First-principles data

MACE-MPA-0 (machine-learned potential) predicts that Ga replacing Si in MgHfSi2O7 (C2) (1 in 6) has a substitution energy of 3.89 eV. PBE gives Au replacing Cd in ordered Cd0.5Hg0.5Se (P3m1) (1 in 9) (remark: doubtful: it includes the strain energy of another functional's geometry) a substitution energy of 2.33 eV. rev-vdW-DF2 predicts that As replacing Se (next to 3 Ti) in TiMoS2Se2 (P3m1) (1 in 8) has a substitution energy of 1.57 eV. r2SCAN predicts that Ge replacing As (site 2 of 2) in ordered TaAs0.75P0.25 (C2) (1 in 12) (remark: doubtful) has a substitution energy of 1.14 eV. PBEsol predicts that S replacing As (site 2 of 2) in ordered K0.5Na0.5MgAs (Pmm2) (under -1.5% of biaxial strain in the (100) plane, 1 in 8) has a substitution energy of -0.40 eV. SCAN gives P replacing Se in β-silver selenide (1 in 8) (remark: doubtful: it includes the strain energy of another functional's geometry) a substitution energy of 1.12 eV. r2SCAN+D3(BJ) predicts that As substituting for Se (site 1 of 4) in W2MoReSe8 (Pmm2) (1 in 16) has a substitution energy of 1.15 eV. r2SCAN gives In substituting for Ag in AgCu5Sn2 (Pmm2) (1 in 4) (remark: doubtful) a substitution energy of 0.34 eV. PET-OMat-S (machine-learned potential) gives Cd replacing Al (site 2 of 5) in ordered W0.5Mo0.5Al5 (P312) (1 in 30) a substitution energy of 1.46 eV. PBEsol predicts that Ga replacing Si (site 3 of 3) in barium disilicide (Pnma) (1 in 16) has a substitution energy of 0.50 eV. r2SCAN+D4 gives Br replacing Te (3-fold site) in sylvanite AuAgTe4 (1 in 16) (remark: doubtful: it includes the strain energy of another functional's geometry) a substitution energy of -0.32 eV. PBE predicts that Al replacing Si (site 2 of 3) in Ge11Si3 (Cm) (1 in 9) (remark: doubtful) has a substitution energy of 0.14 eV.